formula  system  functional  remark  lower bound of the common logarithm of the H-terminated Si to SiOCH uptake-rate ratio at T = 250 °C  lower bound of the common logarithm of the H-terminated Si to SiOCH uptake-rate ratio at T = 400 °C  lower bound of the common logarithm of the H-terminated Si to SiOCH uptake-rate ratio at T = 550 °C  log10 uptake rate ratio (H-terminated Si/SiOCH, 250 °C, upper bound)  log10 uptake rate ratio (H-terminated Si/SiOCH, 400 °C, upper bound)  log10 uptake rate ratio (H-terminated Si/SiOCH, 550 °C, upper bound)
Si(100)-(2×1), with one H on each dimer atom versus methylated amorphous SiO2 (a model of SiOCH), with 2.8 Si-CH3 and 1.4 OH per nm²  initial uptake of SiH2I2 after the inhibitor (dimethylamino)trimethylsilane (100 Pa; a layer with a one-molecule gap in each cell wherever it stays, which leaves SiOCH with none), precursor partial pressure 10 Pa  transition-state theory on rev-vdW-DF2//r2SCAN+rVV10 (no better than guessing on published processes)  this method missed its lab check on sticking probabilities; first steps on ideal surfaces, not a film's selectivity; one patch of a glass that a learned potential made; the limits are for a further step that takes 1 s or no time; the slab may have a lower form; this approach missed its lab check on selectivity; uptake on H-terminated Si is rough  -5.4  -3.8  -2.7  -3.6  -2.4  -1.6